Simulation summary

rVV10 predicts that a substitutional P impurity at the Se site (6-fold site) in As8Se3 (space group R-3m) (1 in every 12 substituted) has a substitution energy of 0.50 eV.
DFT (r2SCAN) predicts that a RuIrO4(010) slab (space group Cmmm) (thickness t = 9.5 Å) has a surface energy of 1.59 J/m2.
SevenNet-0 (machine-learned potential) gives LaYCd6 (space group P4/mmm) a shear modulus (Hill average) of 10.01 GPa, a Young's modulus (Hill average) of 28.21 GPa, an elastic constant C11 of 70.19 GPa, an elastic constant C12 of 37.32 GPa, an elastic constant C13 of 48.77 GPa and an elastic constant C33 of 57.78 GPa.
mTASK predicts that an ordered Sr0.2Ca0.8S(100) slab (space group C2/m) (thickness t = 17.5 Å) has an ionization energy of 4.26 eV.